We ran optB88-vdW//rev-vdW-DF2 on the reaction (Cp)* → CHCHCHCHCH* on Al-terminated Ni2Al3(10-11) (remark: not checked against measurements) and found that its reaction energy for separately adsorbed reactants and products is 0.13 eV.
When the reaction Al(N(CH3)2)2(Cp)* → Al(N(CH3)2)2* + (Cp)* on Al-terminated D023-ZrAl3(110) is calculated with RPBE//rev-vdW-DF2 (remark: this method puts whole depositions too far uphill), the reaction energy for separately adsorbed reactants and products is -0.62 eV.
When the reaction O-H* + O-InMe2* → (O)2InMe* + CH4 (later ligand exchange; following O-H* + InMe3 → O-InMe2* + CH4; the grafted In is bonded to one O and one OH of the surface) on hydroxylated cubic bixbyite In2O3(111) with 3.4 bridging OH groups per nm² (1.78 nm² surface cell) is calculated with HSE06-D3(BJ)//r²SCAN+rVV10 (remark: not checked against measurements), the ΔE_rxn (separated products, best site found) is 0.54 eV.
We ran rev-vdW-DF2 on the reaction SiH4* + I* → SiH3* + HI* on Sc/Si-terminated ScSi(010) (axes c < a < b) (remark: not checked against measurements) and found that its reaction energy for separately adsorbed reactants and products is 2.14 eV.
When the reaction Ta-O + HCl → Ta-Cl + H-O of one molecule with one Ta-O bond in non-crystalline Ta2O5 (scission of a representative 1.9 Å bond, with 6 O around the attacked tantalum and 2 Ta subtending 141° at the leaving oxygen) is calculated with r²SCAN on r²SCAN+rVV10 geometries (remark: the same calculation in r2SCAN+rVV10 missed its lab check on reaction energies; a learned potential made the glass; other bonds change too; the search is unsure in glasses with a metal; the molecule splits at another bond first; the attacked bond doesn't fully break), the product-state energy with the free molecule plus empty glass as the zero of energy (negative = more stable) is 1.38 eV.
When the loss of one I atom from adsorbed SiICH3 to the Si/Ti-terminated Ti5Si3(0001) surface, leaving SiCH3* and I* is calculated with rev-vdW-DF2 (remark: not checked against measurements; the program warned about an electronic state), the reaction energy for separately adsorbed reactants and products is -1.13 eV.
When C2H5(a) → C2H4(a) + H(a) on the Ir(100) facet is calculated with optB88-vdW//rev-vdW-DF2 (remark: not checked against measurements), the reaction energy for separately adsorbed reactants and products is -0.51 eV.
We ran RPBE//r²SCAN+rVV10 on the reaction SnH3* + H* → SnH2* + H2(g) (elimination from an adsorbed fragment; the group's H leaves with the other site's H) at two bonded surface atoms (Ge-SnH3 and Ge-H) on otherwise H-passivated Ge(110) surface (1.36 nm² surface cell) (remark: not checked against measurements) and found that its reaction energy ΔE_r to the isolated products is 0.78 eV, its ΔE_rxn (adsorbed products, before desorption) is 0.79 eV and its desorption energy of the gas-phase product is -0.01 eV.
When the etch step (*Si)SiCl3 + *Ge-Cl → *Si-*Ge + SiCl4(g), where the two that stay were already bonded before the step (SiCl4 leaving, with a neighbour's Cl; once the site has reacted with 2 Cl2) on Si0.5Ge0.5(100)-(2×1):Cl (one Cl per dimer atom) (before its 2.46 Å bond breaks, the reacting Si has bonded neighbors Cl at 2.05, 2.05, 2.06 Å and Si at 2.46 Å, simulation cell area 1.22 nm²) is calculated with HSE06-D3(BJ)//r²SCAN+rVV10 with a ωB97M-V cluster correction (remark: not checked against measurements; includes the strain of a crowded layer; may include the relief of strain in an etched pit; one random arrangement of the alloy), the ΔE to the adsorbed products, before desorption is -0.70 eV.
We ran r²SCAN+rVV10 on the reaction Si-O + H2 → Si-H + H-O of one molecule with one Si-O bond in densified amorphous SiO2 (mean over 3 typical bonds) (remark: this method missed its lab check on reaction energies; the glass is a bond-switching model) and found that its product-state energy with the free molecule plus empty glass as the zero of energy (negative = more stable) is 1.86 eV.
We ran optB88-vdW//rev-vdW-DF2 on the reaction HCOOH* → HCOO* + H* on Mo(321) precovered with 2.7 CH2CHCH2 per nm² (1.11 nm² cell) (remark: not checked against measurements) and found that its reaction energy for separately adsorbed reactants and products is -1.29 eV.
We ran HSE06-D3(BJ)//r²SCAN+rVV10 on the reaction O-H* + SiI4 → O-SiI3* + HI (first ligand exchange) on hydroxylated monoclinic-phase HfO2(-111) at 2.3 terminal plus 2.3 bridging OH per nm² (1.31 nm² supercell) (remark: not checked against measurements; the reference surface relaxed to a lower form; the surface rearranged as it relaxed) and found that its energy of the separated products relative to the separated reactants is -1.59 eV, its net energy change for adsorption plus surface reaction, starting from separated reactants and excluding product desorption is -2.25 eV and its E_des of the gas-phase product is 0.66 eV.
We ran r²SCAN+rVV10//rev-vdW-DF2 on the elementary step CCCHCHCHCC* + * → CCHCHCHCC* + C* on Rh(100) (remark: not checked against measurements) and found that its reaction energy for separately adsorbed reactants and products is -0.55 eV.
When the reaction AsHC(CH3)3* → AsH* + H* + CH2C(CH3)2(g) (β-hydride elimination; the group's β H atom goes to a surface Ga atom that is two bonds from its site) at a threefold atom at the trench's edge and the dimer atom that it bears (Ga-AsHC(CH3)3 and As-H) on β2 phase of the otherwise clean GaAs(001)-(2×4) surface (2.55 nm² surface cell) is calculated with r²SCAN+rVV10 (remark: not checked against measurements; the reference surface relaxed to a lower form), the reaction energy ΔE_r to the isolated products is 2.07 eV, the ΔE_rxn (adsorbed products, before desorption) is 1.56 eV and the desorption energy of the gas-phase product is 0.51 eV.
We ran RPBE//r²SCAN+rVV10 on the reaction O-H* + (O)2Ta(NtBu)(NEt2)* → (O)3Ta(NtBu)* + HNEt2 (later ligand exchange; following O-H* + Ta(NtBu)(NEt2)3 → O-Ta(NtBu)(NEt2)2* + HNEt2 and then O-H* + O-Ta(NtBu)(NEt2)2* → (O)2Ta(NtBu)(NEt2)* + HNEt2; the grafted Ta is bonded to two O and one OH of the surface) on hydroxylated α-Al2O3(0001) surface bearing 15.3 bridging OH per nm² (1.37 nm² supercell) (remark: not checked against measurements) and found that its ΔE_rxn (to separated products) is -0.96 eV, its reaction energy with the products still adsorbed is -0.43 eV and its E_des of the gas-phase product is -0.53 eV.
When Ru(CO)2* dissociation into Ru(CO)* and CO* on the Al/Ru-terminated RuAl(110) surface is calculated with RPBE//rev-vdW-DF2 (remark: this method puts whole depositions too far uphill), the reaction energy for separately adsorbed reactants and products is 0.12 eV.
We ran PBE0-D3(BJ) on r²SCAN+rVV10 geometries on the reaction Zn-O + HCl → Zn-Cl + H-O of one molecule with one Zn-O bond in non-crystalline InGaZnO4 (one representative bond, r = 2.01 Å, attacked atom Zn (neighbors O ×4), leaving atom O (neighbors Zn ×2, In ×2, angles to the bond 107°/118°/127°)) (remark: the same calculation in r2SCAN+rVV10 missed its lab check on reaction energies; a learned potential made the glass; other bonds change too; the search is unsure in glasses with a metal; the molecule falls apart with no barrier; includes a lasting rearrangement of the glass) and found that its product-state energy with the free molecule plus empty glass as the zero of energy (negative = more stable) is 0.23 eV.
We ran r²SCAN+rVV10 on the reaction Sr-O + NH3 → Sr-NH2 + H-O of one molecule with one Sr-O bond in non-crystalline SrTiO3 (one 2.54 Å bond, chosen for its low-lying saddle point, between the attacked Sr (bonded to 6 O) and the leaving O (bonded to 1 Ti and 3 Sr, at 98°, 109° and 133° to the bond)) (remark: this method missed its lab check on reaction energies; a learned potential made the glass; other bonds change too; the search is unsure in glasses with a metal; the attacked bond doesn't fully break) and found that its product-state energy with the free molecule plus empty glass as the zero of energy (negative = more stable) is 0.08 eV.
We ran r²SCAN+rVV10//rev-vdW-DF2 on the dissociation of adsorbed SiHCH3 into adsorbed CH3 and SiH on the Si-terminated Mo5Si3(110) surface (remark: not checked against measurements) and found that its reaction energy for separately adsorbed reactants and products is 0.27 eV.
When the reaction Ti(N(CH3)2)2Cl2* → Ti(N(CH3)2)2Cl* + Cl* on Si-terminated C49-TiSi2(021) (axes a < c < b) is calculated with r²SCAN+rVV10//rev-vdW-DF2 (remark: this method puts whole depositions too far uphill), the reaction energy for separately adsorbed reactants and products is -0.47 eV.
When the reaction CH* → C* + H* on Si-terminated tetragonal WSi2(112) precovered with 4.8 F per nm² (1.24 nm² cell) is calculated with r²SCAN+rVV10//rev-vdW-DF2 (remark: not checked against measurements; the surface itself rearranges), the reaction energy for separately adsorbed reactants and products is 1.18 eV.
We ran r²SCAN+rVV10//rev-vdW-DF2 on the reaction Al(acac)(CH3)* → Al(acac)* + CH3* on Pt(111) (acac: acetylacetonate) (remark: this method puts whole depositions too far uphill) and found that its reaction energy for separately adsorbed reactants and products is -0.27 eV.
We ran PBE0-D3(BJ) on r²SCAN+rVV10 geometries on the reaction P-O + HCl → P-Cl + H-O of one molecule with one P-O bond in borophosphosilicate glass with a 3:2:14 molar ratio of boron to phosphorus to silicon (model composition Si28B6P4O75) (one reaction site chosen for a low transition state: 1.57 Å bond, attacked P 4-fold coordinated by O, leaving O linked to 1 P and 1 Si at 151° from the bond) (remark: the same calculation in r2SCAN+rVV10 missed its lab check on reaction energies; the glass is a bond-switching model) and found that its product-state energy with the free molecule plus empty glass as the zero of energy (negative = more stable) is -0.11 eV.
We ran r²SCAN+rVV10 on the etch step (*Si)Si(OH)3 + OH(g) → *Si• + Si(OH)4(g) (OH• breaking the last Si-Si back bond; once the site has reacted with 2 H2O) on Si(110), with one H on each top Si atom (1.25 nm² cell) (remark: not checked against measurements) and found that its net reaction energy including product desorption, relative to the separated reactants is -4.38 eV.